Simulation summary

| Crystal | Symmetry | Method | Remark | Result |
|---|---|---|---|---|
| ordered Sn₀.₀₆₂₅Ge₀.₈₇₅Si₀.₀₆₂₅ | R3m | PET-MAD-S 1.6 (machine-learned potential) | - | stiffness matrix element C44 31.85 GPa; Poisson's ratio (Voigt–Reuss–Hill average) 0.255; Vickers hardness predicted by an empirical model 5.318 GPa; speed of sound (longitudinal, polycrystalline) 4.569 km/s; shear sound speed (polycrystalline) 2.619 km/s; Debye temperature from elastic constants 302.3 K |
| ordered Hg₀.₂₅Zn₀.₇₅S | R3m | Stillinger-Weber (force field) | - | stiffness matrix element C44 21.48 GPa; Poisson's ratio (Voigt–Reuss–Hill average) 0.361; speed of sound (longitudinal, polycrystalline) 4.742 km/s; shear sound speed (polycrystalline) 2.210 km/s; Debye temperature from elastic constants 268.3 K |
| MnNiSi4 | P4/mmm | MACE-MPA-0 (machine-learned potential) | - | stiffness matrix element C44 86.55 GPa; Poisson's ratio (Voigt–Reuss–Hill average) 0.291; speed of sound (longitudinal, polycrystalline) 7.429 km/s; shear sound speed (polycrystalline) 4.033 km/s; Debye temperature from elastic constants 569.5 K |
| BaCo2Sn2 | I4/mmm | PET-OMat-S (machine-learned potential) | - | stiffness matrix element C44 29.78 GPa; Poisson's ratio (Voigt–Reuss–Hill average) 0.306; speed of sound (longitudinal, polycrystalline) 3.478 km/s; shear sound speed (polycrystalline) 1.839 km/s; Debye temperature from elastic constants 214.1 K |
| Al₂B₆N₅P₃ | P3m1 | DFT (PBEsol) | - | stiffness matrix element C44 114.2 GPa; Poisson's ratio (Voigt–Reuss–Hill average) 0.232; speed of sound (longitudinal, polycrystalline) 11.16 km/s; shear sound speed (polycrystalline) 6.597 km/s; Debye temperature from elastic constants 1037 K |
| Rh₄ZrMg₂Ge | P4/mmm | MACE-MPA-0 (machine-learned potential) | - | stiffness matrix element C44 79.48 GPa; Poisson's ratio (Voigt–Reuss–Hill average) 0.327; speed of sound (longitudinal, polycrystalline) 5.412 km/s; shear sound speed (polycrystalline) 2.743 km/s; Debye temperature from elastic constants 368.4 K |
| PbCdSSe | R3m | PET-OMAD-S (machine-learned potential) | - | stiffness matrix element C44 29.84 GPa; Poisson's ratio (Voigt–Reuss–Hill average) 0.324; speed of sound (longitudinal, polycrystalline) 3.578 km/s; shear sound speed (polycrystalline) 1.825 km/s; Debye temperature from elastic constants 211.5 K |
| Ga₅FeY₃ | P-62m | SevenNet-l3i5 (machine-learned potential) | - | stiffness matrix element C44 37.72 GPa; Poisson's ratio (Voigt–Reuss–Hill average) 0.328; speed of sound (longitudinal, polycrystalline) 4.230 km/s; shear sound speed (polycrystalline) 2.139 km/s; Debye temperature from elastic constants 264.7 K |
| Zn₃HgBe₃S₇ | R3m | PET-OMat-S (machine-learned potential) | - | stiffness matrix element C44 33.82 GPa; Poisson's ratio (Voigt–Reuss–Hill average) 0.284; speed of sound (longitudinal, polycrystalline) 5.379 km/s; shear sound speed (polycrystalline) 2.956 km/s; Debye temperature from elastic constants 371.1 K |
| In₄CsI₅ | R-3m | PET-OMat-S (machine-learned potential) | - | stiffness matrix element C44 9.13 GPa; Poisson's ratio (Voigt–Reuss–Hill average) 0.317; speed of sound (longitudinal, polycrystalline) 2.086 km/s; shear sound speed (polycrystalline) 1.080 km/s; Debye temperature from elastic constants 99.96 K |
| SrHg2P2 | P-3m1 | PET-MAD-S 1.6 (machine-learned potential) | - | stiffness matrix element C44 15.38 GPa; Poisson's ratio (Voigt–Reuss–Hill average) 0.299; speed of sound (longitudinal, polycrystalline) 3.406 km/s; shear sound speed (polycrystalline) 1.823 km/s; Debye temperature from elastic constants 209.3 K |
| NiMo₂W | P4/mmm | EAM (force field) | - | stiffness matrix element C44 71.00 GPa; Poisson's ratio (Voigt–Reuss–Hill average) 0.384; speed of sound (longitudinal, polycrystalline) 3.741 km/s; shear sound speed (polycrystalline) 1.621 km/s; Debye temperature from elastic constants 218.3 K |
| LaRuGa3 | I4mm | PET-OMat-S (machine-learned potential) | - | stiffness matrix element C44 13.54 GPa; Poisson's ratio (Voigt–Reuss–Hill average) 0.407; speed of sound (longitudinal, polycrystalline) 3.529 km/s; shear sound speed (polycrystalline) 1.397 km/s; Debye temperature from elastic constants 172.7 K |
| Ti3Pd5 | P4/mmm | EAM (force field) | doubtful: it relaxed to a cell whose proportions differ from the given one's by over 8% | stiffness matrix element C44 81.44 GPa; Poisson's ratio (Voigt–Reuss–Hill average) 0.411 |
| Sc4CGa2 | I4/mmm | SevenNet-0 (machine-learned potential) | - | stiffness matrix element C44 4.20 GPa; Poisson's ratio (Voigt–Reuss–Hill average) 0.381 |
| BiInNa₂I₆ | R3 | PET-OMat-S (machine-learned potential) | - | stiffness matrix element C44 5.57 GPa; Poisson's ratio (Voigt–Reuss–Hill average) 0.340; speed of sound (longitudinal, polycrystalline) 2.049 km/s; shear sound speed (polycrystalline) 1.009 km/s; Debye temperature from elastic constants 95.84 K |